First-principles data

We ran HSE06 ΔSCF on r2SCAN+rVV10 geometries on an F atom (in BF2; bonded to B) of reacted BF3 (split into BF2 (on Al and N) and F (on Al)) on clean AlN(101̄0) surface (adsorbed at an areal density of 1.08/nm²) (remark: not checked against measurements; other products may be lower) and found that its ΔBE(F 1s) vs. F bonded to B in BF₃(g) is -2.32 eV.

We ran r2SCAN ΔSCF on Ga on Si's site next to interstitial F in 4H-SiC (space group P63mc) (4H polytype, charge 0, on the Si site with 4 C at 1.89 to 1.90 Å, atom: F with 1 C at 1.47 Å and 1 Ga at 1.83 Å, part of the defect) (remark: such values missed their lab check, which had only other elements) and found that its F 1s XPS chemical shift vs. F on the C site (q = +1) is -0.79 eV, its F 1s BE shift due to initial-state effects, relative to the F-on-C defect at q = +1 is -0.62 eV and its core-hole screening contribution to the F 1s binding-energy shift with respect to substitutional F_C with charge +1 is -0.17 eV.

We ran PBEsol ΔSCF on r2SCAN+rVV10 geometries on an F atom (in F2N; bonded to N; one of 2 alike) of reacted NF3 (split into F2N (on Ge) and F (on Ge)) on OH/H-terminated Ge(100)-(2×1) (one of each per dimer, all OH on the same side of the dimer row) (adsorbed at an areal density of 0.78/nm²) (remark: not checked against measurements; other products may be lower; less sure, as electrons probably drifted into a level that the hole pulls down) and found that its ΔBE(F 1s) vs. F bonded to N in NF₃(g) is -3.99 eV.

We ran HSE06 ΔSCF on r2SCAN+rVV10 geometries on an F atom (bonded to W, and to Hf of the surface; F-W 1.96 Å, F-surface Hf 2.36 Å) of intact adsorbed WF6 on bare monoclinic HfO2(001) (coverage 0.95 per nm²) (remark: not checked against measurements; the surface is metastable, as it has a lower form; at best metastable, as a reacted form is lower; a bond of the surface opens) and found that its ΔBE(F 1s) vs. F bonded to W in WF₆(g) is -1.72 eV.